Calculated properties

Crystal & Symmetry & Case & Theory & Remark & Result \\
\hline
LaMgGa & P63/mmc & - & PBEsol & - & density of states within about 0.2 eV of the Fermi level 0.878 states/eV per atom \\
tetragonal Ba$_{2}$NbO$_{6}$Ti & P4/mmm & +3.38% [100]/[001] shear strain & WC & - & density of states within about 0.2 eV of the Fermi level 0.208 states/eV per atom \\
LaZn4Ga2 & Cmmm & at 20 GPa & HSE06 & - & density of states within about 0.2 eV of the Fermi level 0.223 states/eV per atom \\
orthorhombic Ir$_{3}$Ni$_{5}$ & Cmmm & - & BLYP & - & density of states within about 0.2 eV of the Fermi level 1.439 states/eV per atom \\
tetragonal FeGe$_{2}$MnZr & I$\bar{4}$m2 & external pressure of 3 GPa & PBEsol & - & density of states within about 0.2 eV of the Fermi level 0.646 states/eV per atom; spin polarisation near the Fermi level -31.98 %; largest spin moment on one atom 2.215 μB \\
tetragonal CuLi$_{8}$ & I4/mmm & +2% (100) biaxial strain, out-of-plane dimension fixed & PBEsol & - & density of states within about 0.2 eV of the Fermi level 0.474 states/eV per atom; energy relative to the unstrained cell 1.139 meV/atom; mean in-plane stress, positive in tension 0.810 GPa \\
Ni2In-type FeGeMn & - & under uniaxial strain of +1% in the [1$\bar{1}$00] direction & r2SCAN & - & density of states within about 0.2 eV of the Fermi level 0.379 states/eV per atom; spin polarisation near the Fermi level 6.19 %; largest spin moment on one atom 3.451 μB; energy relative to the unstrained cell -48.06 meV/atom; uniaxial stress, positive in tension -0.179 GPa \\
tetragonal GePt$_{8}$ & I4/mmm & - & r2SCAN+rVV10 & - & density of states within about 0.2 eV of the Fermi level 0.975 states/eV per atom \\
tetragonal CaPd$_{2}$Sn$_{2}$ & I4/mmm & - & HSE06 & - & density of states within about 0.2 eV of the Fermi level 0.421 states/eV per atom \\
tetragonal CoIr$_{2}$Sc & P4/mmm & - & vdW-DF2 & - & density of states within about 0.2 eV of the Fermi level 1.272 states/eV per atom; mean Fermi velocity 3.087 10⁵ m/s; spin polarisation near the Fermi level -19.84 %; largest spin moment on one atom 0.534 μB \\
HfTaGe & I4/mmm & - & rSCAN & - & density of states within about 0.2 eV of the Fermi level 0.396 states/eV per atom \\
tetragonal Al$_{4}$CrFe$_{5}$ & P4/mmm & - & TASK & doubtful & density of states within about 0.2 eV of the Fermi level 1.163 states/eV per atom; spin polarisation near the Fermi level -56.34 %; largest spin moment on one atom 2.550 μB \\
monoclinic RbRuS$_{2}$ & C2/c & external pressure of 3 GPa & PBEsol & doubtful: the average over energy may be far from the value at the Fermi level itself, and can even change the other way & density of states within about 0.2 eV of the Fermi level 0.553 states/eV per atom \\
orthorhombic BaCo$_{2}$Si & Pmmn & - & PBEsol & - & density of states within about 0.2 eV of the Fermi level 1.141 states/eV per atom; spin polarisation near the Fermi level -66.24 %; largest spin moment on one atom 0.945 μB \\
tetragonal Nb$_{7}$Ti & P4/mmm & - & r2SCAN & - & density of states within about 0.2 eV of the Fermi level 1.581 states/eV per atom \\
orthorhombic ErISe & Pmmn & biaxially strained by +1% in the (001) plane & rVV10+SOC & not the ground state & density of states within about 0.2 eV of the Fermi level 1.145 states/eV per atom; largest spin moment on one atom 2.537 μB; largest orbital moment on one atom, in size 1.852 μB \\
tetragonal Ag$_{2}$Pd$_{5}$Te & I4mm & under uniaxial strain of -1.2% in the [001] direction & PBEsol & - & density of states within about 0.2 eV of the Fermi level 0.468 states/eV per atom; energy relative to the unstrained cell 0.573 meV/atom; uniaxial stress, positive in tension -1.024 GPa \\
CrCu2ZnN & P4/mmm & -4.5% biaxial strain in the (001) plane, other dimensions held & PBEsol+SOC & - & density of states within about 0.2 eV of the Fermi level 0.477 states/eV per atom; largest spin moment on one atom 1.065 μB; largest orbital moment on one atom, in size 0.010 μB \\
rhombohedral AuNi$_{2}$Sn$_{4}$ & R$\bar{3}$m & external pressure of 2.5 GPa & r2SCAN & - & density of states within about 0.2 eV of the Fermi level 0.332 states/eV per atom \\
orthorhombic NbPt$_{2}$ & Immm & - & LDA+SOC & - & density of states within about 0.2 eV of the Fermi level 0.566 states/eV per atom; mean Fermi velocity 5.753 10⁵ m/s \\
orthorhombic CoAsS (cobalt sulfarsenide) & Pmn2$_{1}$ & - & revTPSS & - & density of states within about 0.2 eV of the Fermi level 0.069 states/eV per atom \\
tetragonal Al$_{5}$Cu$_{2}$IrNi$_{2}$ & P4mm & - & LDA & - & density of states within about 0.2 eV of the Fermi level 0.276 states/eV per atom \\
Heusler Co$_{2}$GaMn & Fm$\bar{3}$m & - & r2SCAN & - & density of states within about 0.2 eV of the Fermi level 0.673 states/eV per atom; mean Fermi velocity 2.281 10⁵ m/s; spin polarisation near the Fermi level 15.89 %; shear modulus (Hill average) 100.5 GPa; Young's modulus (Hill average) 255.3 GPa; elastic constant C11 254.8 GPa \\
tetragonal IrTi & - & under uniaxial strain of -1.6% in the [001] direction & vdW-DF-cx & - & density of states within about 0.2 eV of the Fermi level 0.977 states/eV per atom; mean Fermi velocity 4.187 10⁵ m/s; uniaxial stress, positive in tension -3.300 GPa \\